{"compound": "orthorhombic cordierite Al4Mg2O18Si5", "method": "DFT (r2SCAN)", "shear modulus [GPa]": 54.4, "tensile modulus [GPa]": 144, "Poisson ratio (ν)": 0.32, "mass per unit volume [g/cm^3]": 2.50, "modulus of hydrostatic compression [GPa]": 133, "universal elastic anisotropy index": 0.07, "observed": "shear modulus 45 GPa (cordierite, ceramic), Young's modulus 120 GPa (cordierite, ceramic), Poisson's ratio 0.31 (cordierite, ceramic, 296 K), density 2.6 g/cm³ (cordierite); Al4Mg2O18Si5 (cordierite): bulk modulus 117 GPa (ceramic, derived from measured Young's and shear moduli, 97% dense, resonance)"}
{"compound": "Ta2NbB4", "space_group": "Immm", "method": "DFT (r2SCAN)", "interband imaginary permittivity ε″ at 0.5 eV": 53, "interband imaginary permittivity ε″ at 0.75 eV": 40, "interband imaginary permittivity ε″ at 1 eV": 29, "interband imaginary permittivity ε″ at 1.25 eV": 25, "interband imaginary permittivity ε″ at 1.5 eV": 25, "interband imaginary permittivity ε″ at 2 eV": 17}
{"compound": "AlCrIrTi", "space_group": "F-43m, No. 216", "method": "DFT (r2SCAN)", "unscreened plasma energy of the conduction electrons [eV]": 1.36, "lowest plasmon energy [eV]": 19.39, "solar absorptivity of the opaque material [%]": 50, "luminous transmittance of a 10 nm thick film [%]": 19, "average interband ε₂ between 800 and 2500 nm": 13}
{"compound": "HfRuSc", "space_group": "Amm2, No. 38", "method": "DFT (r2SCAN)", "shear modulus [GPa]": 68.2, "tensile modulus [GPa]": 172, "Poisson ratio (ν)": 0.26, "mass per unit volume [g/cm^3]": 9.57, "modulus of hydrostatic compression [GPa]": 121, "universal elastic anisotropy index": 0.12}